Computed values

1. zinc-blende InP, indium-on-phosphorus antisite defect (InP), charge +2, spin 1, about C3v symmetry, nucleus: P with 4 In at 2.55 to 2.56 Å, 8.15 Å from the atom with the most spin, mean of 3 alike: DD-PBE0 on HSE06 geometries (remark: the ground state is unsure; the isotropic part lacks core polarization) isotropic ³¹P hyperfine coupling a 7.06 MHz, axial ³¹P hyperfine coupling b (A∥ = a + 2b) 2.26 MHz
2. zinc-blende GaP in F4̄3m, complex formed by a sulfur atom occupying a phosphorus lattice site and a sulfur atom occupying a phosphorus lattice site (SP–SP), charge +1, spin 1/2, about C2v symmetry, nucleus: P with 4 Ga at 2.35 to 2.39 Å, 2.39 Å from the atom with the most spin, mean of 2 alike: PBEsol on HSE06 geometries (remark: this charge is never the stable one; the isotropic part lacks core polarization; in a test radical the isotropic part was over 25% off the all-electron value) isotropic ³¹P hyperfine coupling a 92.7 MHz, axial ³¹P hyperfine coupling b (A∥ = a + 2b) 15.2 MHz